First-principles data

rev-vdW-DF2//r²SCAN+rVV10 gives MoCl5 adsorbed on a full inhibitor layer of pivalic acid (bound by tBuCOOH + OH* → C5H9O2* + H2O; 2.8 per nm²) on amorphous SiO2 with 4.1 OH/nm² (1.45 nm² supercell) (remark: not checked against measurements; one patch of a glass that a learned potential made; the slab has a lower form) a ΔE_ads for the molecularly adsorbed state (negative = stable) of -0.76 eV.
r²SCAN+rVV10 gives tricarbonyl(trimethylenemethane)ruthenium adsorbed on a full inhibitor layer of benzenethiol (bound by PhSH + NH2* → C6H5S* + NH3; 3.4 per nm²), less one molecule per cell, on amorphous Si3N4 with surface densities of 4.3 NH2 and 4.3 NH per nm² (1.16 nm² supercell) (remark: not checked against measurements; one patch of a glass that a learned potential made; the slab has a lower form) a ΔE_ads for the molecularly adsorbed state (negative = stable) of -0.52 eV.
rev-vdW-DF2//r²SCAN+rVV10 predicts that ZrCl4 adsorbed on a full inhibitor layer of aniline (bound by aniline → C6H6N* + ½ H2; 2.0 per nm²), less one molecule per cell, on W (110), bare (1.48 nm² supercell) (remark: not checked against measurements) has a ΔE_ads for the molecularly adsorbed state (negative = stable) of -3.44 eV.
rev-vdW-DF2//r²SCAN+rVV10 predicts that bis(cyclopentadienyl)ruthenium adsorbed on a full inhibitor layer of butylphosphonic acid (bound by BuPO3H2 → PC4H10O3* + ½ H2; 5.7 per nm²), less one molecule per cell, on Ru (0001), bare (1.57 nm² supercell) (remark: not checked against measurements; the reference layer relaxed to a lower form) has a ΔE_ads for the molecularly adsorbed state (negative = stable) of -0.44 eV.